Calculated properties

amorphous InGaZnO₄, Ga atom (neighbours O at 1.85, 1.85 and 1.90 Å; H at 1.60 Å; nearest metal Zn at 3.05 Å; 1.6 Å from the defect) at an O vacancy holding one H (charge +1; as H on metal; the missing O was bonded to 1 Ga and 2 Zn; nearest metals Ga at 1.7 Å, Zn at 2.2 Å, Zn at 2.3 Å, Ga at 3.2 Å and Ga at 3.4 Å) by r2SCAN meta-GGA (remark: such values missed their lab check; a learned potential made the glass) => C_Q (e²qQ/h) of ⁷¹Ga -12.7 MHz, quadrupolar asymmetry 0.58
low quartz (silica), interstitial Li atom, charge 0, spin 1/2, about C1 symmetry, nucleus: O with 2 Si at 1.60 to 1.76 Å and 1 Li at 1.82 Å, 1.76 Å from the atom with the most spin by PBEsol on HSE06 geometries (remark: this charge is never the stable one; its structure isn't quite that of the measured centre) => isotropic hyperfine parameter a for ¹⁷O -171 MHz, anisotropic ¹⁷O hyperfine coupling constant b (A∥ = a + 2b) -12.7 MHz, ¹⁷O quadrupolar coupling constant CQ -4.32 MHz, Voronoi spin population of the atom 0.117 electrons
monoclinic hafnium oxide, interstitial N atom, M_tot = 1 μ_B at q = 0, M_tot = 0 μ_B at q = -1 by DD-r²SCAN (remark: such values missed their lab check) => photoluminescence linewidth at 0 K for recombination of a conduction-band electron with the defect in charge state 0 0.53 eV
hexagonal lanthanum oxide, interstitial H atom, charge 0, spin 1/2, about D3d symmetry, nucleus: O with 6 La at 2.72 to 2.74 Å and 1 H at 3.05 Å, 3.05 Å from the atom with the most spin, mean of 2 alike by r²SCAN on HSE06 geometries (remark: this charge is never the stable one) => ¹⁷O quadrupolar coupling constant CQ 0.45 MHz, Voronoi spin population of the atom 0.009 electrons
CH3O adsorbed on Mo(111) by rev-vdW-DF2 => Bader charge on the adsorbate (net) -0.64 e, change in work function due to adsorption of one adsorbate per 1.2 nm² -0.29 eV, largest harmonic frequency of the adsorbed species 2972 cm-1
(100) face of silicon, 2×1 reconstructed and covered with one hydrogen per dimer atom, after 6.8 hydrogen atoms per square nanometer are swapped for chlorine, recoil ejection of Cl from the surface, outermost Cl coordinated to 1 Si of the surface, kicked straight out along the normal, lateral cell area 1.18 nm², 0 K by r²SCAN molecular dynamics (remark: this method missed its lab check on differences between elements' cohesive energies) => Eth for recoil ejection 5.02 eV, ratio of the recoil energy threshold to the removal energy with atoms held fixed 1.24
bare Ru(0001) surface, reaction Ru(chd)(CO)3 → Ru(chd)(CO)2* + CO* (Ru(chd)(CO)3 = tricarbonyl(1,3-cyclohexadiene)ruthenium) at a full inhibitor layer of aniline (bound by aniline → C6H6N* + ½ H2; 1.9 per nm²), 1.57 nm² periodic slab, gas held at 10 Pa by transition-state theory on rev-vdW-DF2//r²SCAN+rVV10 (remark: not checked against measurements; from a constrained structure, not a true saddle; with estimated vibrations) => log10(k_rev/s⁻¹) at 250 °C 7.3, log10 of the reactive sticking probability at 250 °C 0.0